| Compound | Space group | Case | Functional | Minimum F-Ta distance [Å] | Minimum F-N distance [Å] | F–vacancy distance (vacancy on the nearest ideal Ta site) [Å] |
|---|---|---|---|---|---|---|
| Ta2N | P-31m | F trapped at a vacancy of Ta, F next to 3 Ta and 3 N | DFT (r2SCAN) | 2.09 | 2.45 | 1.25 |